According to r2SCAN+rVV10, a free-standing (001) film of 6 cation layers cut from tetragonal (P42/nmc) Hf0.5Zr0.5O2 (indexed on a 3.6 × 3.6 × 5.2 Å cell, Hf and Zr in alternate planes, with 1 × (O replaced by NH) on each face per 26 Å² cell) (remark: not checked against measurements) has a surface stress along the cell's 5.06 Å edge (positive if tensile) of 1.29 N/m, a surface stress perpendicular to the cell's 5.06 Å edge (positive if tensile) of 1.36 N/m and a magnitude of the shear surface stress along the cell's 5.06 Å edge of 5.31 N/m. According to r2SCAN+rVV10, a Pca2_1 ZrO2 (100) slab in vacuum (6 cation layers) (uncapped slab with 1×2 periodicity, polar axis ∥ c) (remark: not checked against measurements) has a surface stress along the cell's 5.06 Å edge (positive if tensile) of 0.78 N/m, a surface stress perpendicular to the cell's 5.06 Å edge (positive if tensile) of 0.80 N/m and a magnitude of the shear surface stress along the cell's 5.06 Å edge of 5.51 N/m.